Simulation summary

formula  space group  case  functional  remark  result
B2 ZrZn  -  -  r2SCAN+rVV10//rev-vdW-DF2  not checked against measurements  harmonic enthalpy of formation at 298 K -0.336 eV/atom
Si2N2O  Cmc21  vacancy of O next to a vacancy of O, charge +1, spin 1/2, about Cs symmetry, nucleus: Si with 1 O at 1.63 Å and 3 N at 1.71 to 1.76 Å, 2.94 Å from the atom with the most spin, mean of 2 alike  hybrid DFT (HSE06)  this charge is never the stable one  net spin on the atom (in its Voronoi cell) 0.004 electrons; net s spin on the atom (in its PAW sphere) 0.001 electrons; net p spin on the atom (in its PAW sphere) 0.001 electrons; net d spin on the atom (in its PAW sphere) 0.001 electrons
polar orthorhombic HfO2  Pca21  F atom occupying an O lattice site, on the O site with 3 Hf neighbours at a mean 2.10 Å, net spin 1 μB at charge 0 and 0 μB at charge -1, in a metastable form at charge 0  DFT (r2SCAN)  one charge is never the lowest (negative U); from an extrapolated curve; such barriers missed their lab check, and real ones can be far lower  classical capture barrier from the configuration-coordinate curves (electron capture at charge 0) 0.10 eV; Marcus capture barrier (electron capture at charge 0) 0.11 eV
exchange reaction C6H6O2 + [VO2(OH)2]⁻ ⇌ H2O + [VO2(C6H5O2)(OH)]⁻ in aq. solution  -  ligand, in any protonation state: catecholate  PBE0-D3(BJ)/SMD//B3LYP-D4 with 12 explicit outer waters  not checked against measurements, and ωB97M-V/SMD's mean absolute error on binding constants is 1.8 log units  log10 of the equilibrium constant at 25 °C 0.1
3L WSe2 (AbA BaB AbA)  -  sites lettered from the bottom, anions in capitals  optB86b-vdW  not checked against measurements  mean electrostatic potential at layer 2's atoms minus layer 1's (from the bottom) 8.8 mV; mean electrostatic potential at layer 3's atoms minus layer 2's (from the bottom) -8.8 mV
InAs:Si (F-43m, N_Si = 2.8×10²⁰ cm⁻³, 1.56% of In sites)  -  periodic array of neutral dopants, at the undoped r2SCAN+rVV10 lattice, site symmetry -43m  DFT (r2SCAN)  not checked against measurements  mean nearest-neighbor distance of Si 2.418 Å; displacement of Si from the lattice site 0.00 Å; mean nearest-neighbor distance of the replaced atom in the undoped host 2.634 Å
gaseous AlH3(NH3)  -  name: amminetrihydridoaluminium  binary-encounter-Bethe (BEB) theory on Hartree-Fock orbitals with an ωB97M-V threshold  not checked against measurements  electron-impact ionization rate coefficient (Maxwellian electrons, kT = 2 eV) 3.6e-16 m³/s; electron-impact ionization rate coefficient (Maxwellian electrons, kT = 3 eV) 2.6e-15 m³/s; electron-impact ionization rate coefficient (Maxwellian electrons, kT = 5 eV) 1.5e-14 m³/s; electron-impact ionization rate coefficient (Maxwellian electrons, kT = 10 eV) 6.6e-14 m³/s
c-Si  -  Sc at an interstitial site, charge +2, spin 1/2, about C3v symmetry, nucleus: Si with 4 Si at 2.34 to 2.48 Å and 1 Sc at 2.83 Å, 2.83 Å from the atom with the most spin, mean of 3 alike  PBEsol on HSE06 geometries  -  net spin on the atom (in its Voronoi cell) 0.056 electrons
amorphous SiO2 of ordinary density, built by bond switching  -  one CO2 molecule, at one cell's lowest site, centred 2.98 Å from the nearest atom of the undisturbed glass, closest contact O to O 2.85 Å, at rest  r2SCAN+rVV10  the glass is a bond-switching model  Bader charge of the molecule -0.01 e; longest bond length in the molecule 1.169 Å; largest displacement of an atom of the glass 0.15 Å; strain energy of the glass 0.02 eV
amorphous In-Zn-O with In:Zn = 1:3  -  Zn atom (bonded to 5 O; 3.27 Å from the defect) at an O vacancy (charge 0; the missing O was bonded to 2 In and 2 Zn; nearest metals In at 1.7 Å, Zn at 2.3 Å, In at 2.5 Å, Zn at 2.6 Å and Zn at 3.1 Å)  DFT (r2SCAN)  such values missed their lab check; a learned potential made the glass; it may ionize in a larger cell; includes a lasting rearrangement of the glass  quadrupole coupling C_Q of ⁶⁷Zn 23.9 MHz; field-gradient asymmetry η 0.13
dissociation of adsorbed CHNH2 into CHNH* and H* on Si-terminated Mo3Si(110)  -  -  harmonic transition-state theory on r2SCAN+rVV10//rev-vdW-DF2  the same calculation in rev-vdW-DF2 missed its lab check on barriers  log10 of the forward rate constant in s⁻¹ (200 °C) 1.9; log10 of the forward rate constant in s⁻¹ (300 °C) 3.9; log10 of the forward rate constant in s⁻¹ (400 °C) 5.4; log10 of the backward rate constant in s⁻¹ (300 °C, per site at unit coverages) 5.8
gas-phase dissociative ionization e⁻ + SH(NEtMe) → SH⁺ + NEtMe + 2 e⁻  -  -  r2SCAN-D4//ωB97X-D3(BJ)  not checked against measurements  thermochemical threshold energy at 0 K 12.62 eV
Ni at the coincidence interface of Mo(110) with β-Si3N4(0001)  -  one solute atom per 1.05 nm², matched at 15:2 surface cells, rotated by 19.5°, Si3N4 strained by 3.6% and 1.5%  DFT (r2SCAN)  this method missed its lab check; an idealized interface, with no sites tried inside the Si3N4; the fracture surfaces are metastable  Rice-Wang change in the work of separation per solute atom (negative if embrittling) (solute on the Mo fracture surface) 0.87 eV; change in the work of separation per area (solute on the Mo fracture surface) 0.13 J/m²
aqueous equilibrium [La(H2O)9]³⁺ + C6H5O7³⁻ ⇌ [La(C6H5O7)(H2O)6] + 3 H2O  -  ligand, in any protonation state: citrate  ωB97M-V/SMD//B3LYP-D4 with 12 explicit outer waters  this method missed its lab check; the method's mean absolute error on like measurements is 1.8 log units  log10 of the binding constant at 25 °C 9.5; standard Gibbs energy of reaction at 25 °C -54.0 kJ/mol
gas-phase ion-pair formation e⁻ + Si(allyl)H3 → SiH3⁻ + allyl⁺ + e⁻  -  -  r2SCAN-D4//ωB97X-D3(BJ)  not checked against measurements  thermochemical threshold energy at 0 K 9.70 eV
N_O in low-density a-InGaZnO4 (5.24 g/cm³)  -  charge -1, as a nitride ion, with N bonded to Zn at 1.84 Å, Ga at 1.87 Å, In at 2.13 Å, In at 2.27 Å  DFT (r2SCAN)  a learned potential made the glass  highest harmonic wavenumber of the defect's atoms, with the host held 746 cm-1; Bader charge of that N -1.55 e
Ti on free-standing pristine 1L 1H-MoS2 under +6% biaxial strain (tensile)  -  where it lands  r2SCAN+rVV10  this method missed its lab check  distance from the sheet's mid-plane 2.89 Å
one W atom on a substrate-free 1T-TiS2 single layer with an isolated S vacancy in the upper atomic plane of S  -  where it lands from below  r2SCAN+rVV10  -  Bader charge of W 0.65 e; shortest W-S distance 2.25 Å; shortest W-Ti distance 2.71 Å
hydroxylated monoclinic ZrO2(-111), with 4.5 bridging OH per nm²  -  reaction O-H* + Hf(OtBu)4 → O-Hf(OtBu)3* + tBuOH (Hf(OtBu)4 = tetrakis(tert-butoxo)hafnium), 1.33 nm² cell  rev-vdW-DF2//r2SCAN+rVV10  r2SCAN+rVV10 missed its lab check on barriers; includes a rearrangement of the surface  activation barrier (from the adsorbed state) 0.38 eV
Ni lattice-matched in-plane to an Nb(110) substrate  -  -  r2SCAN+rVV10  -  lower principal misfit strain (positive if stretched) (against its own fcc (111)) 9.7 %; higher principal misfit strain (positive if stretched) (against its own fcc (111)) 34.4 %; biaxial misfit strain (positive if stretched) (against bcc (110) at the same volume per atom) 19.7 %
orthorhombic Ba  Cmcm  r2SCAN structure, axes a < c < b  DFT-PBEsol  the structure isn't fully relaxed; the lattice has imaginary phonons at 295 K in one or more functionals  product ρλ of resistivity and mean free path (constant mean free path, along a) 30.8 ×10⁻¹⁶ Ω m²; product ρλ of resistivity and mean free path (constant mean free path, along b) 35.7 ×10⁻¹⁶ Ω m²; product ρλ of resistivity and mean free path (constant mean free path, along c) 32.7 ×10⁻¹⁶ Ω m²; product ρλ of resistivity and mean free path (constant mean free path, from the conductivity's mean over directions) 33.0 ×10⁻¹⁶ Ω m²
single oxygen vacancy with an added NH unit near the amorphous HfO2/amorphous In2O3 heterointerface  -  0.0 Å into the amorphous HfO2 from interface 1  HISS  one site in one model; a lower structure may be missing; the passivant doesn't stay bonded at the defect; its depth differs with its charge; not checked against measurements  binding energy (positive if bound) relative to a free NH radical (charge +2 before and after) 1.79 eV
bare C54-TiSi2(001)  -  surface Ti atom (bonded to 8 Si, and to Cl of the adsorbate; 0.1 Å above the adsorbate-free surface's top heavy atom) beside reacted MoO2Cl2 (split into ClMoO2 (on Si and Ti) and Cl (on Ti)), coverage 0.64 per nm²  RPBE ΔSCF on r2SCAN+rVV10 geometries  its lab check passed, but had no case like this; the thin slab distorts; the surface is metastable, as it has a lower form; its calibration, in a metal, may not carry over; other products may be lower  core-level Ti 2p3/2 binding energy (from the Fermi level, calibrated to one measured line) 454.26 eV
the gas-phase reaction Al(C2H5)2I → AlH(C2H5)I + C2H4  -  -  ωB97M-V//PBE0-D3(BJ)  this method missed its lab check on main-group barriers  activation enthalpy at 298 K (one step) 137.7 kJ/mol